Computed values

Au2PdAl (space group No. 63) was studied in r2SCAN meta-GGA, where its small-sphere absorption in water over the 400–700 nm range equals 21 μm²/μm³ and its small-sphere absorption in water over the 700–1350 nm range equals 4.5 μm²/μm³.
Within r2SCAN+rVV10, NbSeS (space group No. 164) is found to have a real relative permittivity (n² − k²) at 633 nm of 10 and an imaginary part of the relative permittivity at 633 nm of 5.8.
Within r2SCAN+rVV10, ordered Sn0.5Ge0.5Se (space group No. 11) is found to have a m*e (∥ layers) of 0.30 mₑ, a density-of-states mass of conduction electrons of 0.70 mₑ, a NC (300 K) of 1.5e+19 per cm³, an energy difference between the first and second conduction bands of 0.50 eV, an effective hole mass of 0.37 mₑ and an effective hole mass in the layer plane of 0.31 mₑ.
Within r2SCAN meta-GGA, Ni9Pd2Pt (space group P4/mmm) is found to have a density of states at the Fermi energy including spin-orbit interaction of 1.26 per eV per atom.